Simulation summary

brownmillerite Ca2MnGaO5 (411) surface in Ima2; DFT (r2SCAN); specific surface energy 1.3 J/m2
tetragonal Sr2RuN2 (001) surface in I4/mmm; r²SCAN+rVV10; work function Φ 1.6 eV
cubic Zr6Ni16Si7 (331) surface in Fm-3m, no spin; DFT (r2SCAN); specific surface energy 2.5 J/m2
hexagonal Hf5NiSb3 (10-10) surface in P63/mcm; RPA, on RPBE's structures; CO adsorption energy E_ads calculated within the random-phase approximation (RPA) -1.52 eV